- AlN (aluminum nitride), Mn at the Al position, neutral defect with 4 unpaired electrons: DFT (PBEsol) (remark: sensitive to a small gap between the defect's levels) Mn self-force constant along the softest principal axis 13.1 eV/Å², middle eigenvalue of the on-site force-constant matrix of Mn 13.1 eV/Å², on-site force constant of Mn along the stiffest direction 19.2 eV/Å²